[HSE06 hybrid DFT] Ga2Al4AsP2Sb3 (Pm) (remark: doubtful: it includes the strain energy of another functional's geometry): energy of mixing from Ga2Al4As3Sb3 and Ga2Al4P3Sb3 in the Pm structure = 2.156 meV/atom
[DFT-LDA] monoclinic IrTiBr6 (C2, #5): largest spin moment on one atom = 0.732 μB
[GGA-PBEsol] Al2Si2O7, (001)-oriented film, about 9 Å thick (on the ordered crystal's own axes): electron affinity = 2.2 eV
[r2SCAN meta-GGA] TaNbCN (P3m1), neutral C-on-N antisite, 36-atom cell: density of states within about 0.4 eV of the Fermi level = 0.525 states/eV per atom
[r2SCAN meta-GGA] tetragonal InBP2 (P-4m2, #115), Sn_In, 1 in 8 (remark: doubtful: it includes the strain energy of another functional's geometry): substitution energy = 1.3 eV
[DFT-LDA] trirutile-type magnesium tantalate(0 0 1) slab, 4.6 Å film (remark: doubtful: it includes the strain energy of another functional's geometry): surface energy = 3.2 J/m2
[GGA-PBEsol] hexagonal In6Au4Rb (P-6m2, #187), neutral Va_In (11-fold site), 33-atom cell, from the pure elements: formation energy = 1.2 eV
[GGA-PBE] orthorhombic Al5GaP6 (C222, #21), neutral P_i, 24-atom cell: largest shift of a host atom = 1.065 Å
[HSE06@PBE] monoclinic Zn3Hg2S4Se (Cm, #8), neutral Va_S (site 2 of 4), 30-atom cell: calculated widest gap near the Fermi level = 2.031 eV, calculated gap between filled and empty levels = 2.031 eV
[DFT-LDA] cubic LuMg3(1 1 1) slab (Pm-3m, #221), 7.8 Å film: density of states within about 0.2 eV of the Fermi level = 0.882 states/eV per atom
[HSE06@PBE] trigonal Al5GaN6(10-10) slab (P31m, #157), 4.7 Å film: calculated smallest direct gap = 3.171 eV
[GGA-PBEsol] orthorhombic ordered WGe0.75Si1.25 (Amm2, #38), neutral Va_W (next to 1 Ge and 9 Si), 24-atom cell, from the pure elements: formation energy = 3.3 eV